- Eu$_{7}$Cl$_{2}$F$_{12}$ (#174): r2SCAN shear elastic modulus 31.7 GPa, modulus of elasticity 83.0 GPa, Poisson coefficient 0.31, density ρ 6.74 g/cm³, hydrostatic bulk modulus 72.3 GPa, elastic anisotropy (universal index) 0.01
- CoIr$_{2}$Pt intermetallic (#99): r2SCAN shear elastic modulus 148 GPa, modulus of elasticity 379 GPa, Poisson coefficient 0.28, density ρ 19.3 g/cm³, hydrostatic bulk modulus 281 GPa, elastic anisotropy (universal index) 0.43